Within DFT (PBEsol), ordered Na0.5Li0.5Se in No. 164 (remark: doubtful: the gap is so narrow that the bands may be inverted) is found to have a m_h* (harmonic average over directions) of 0.941 m₀.
Within DFT-LDA, hexagonal cadmium selenide (under 2 GPa) is found to have a m_h* (harmonic average over directions) of 0.142 m₀. As measured, CdSe (P63mc) at ambient pressure has a hole mass of 0.6 m_e.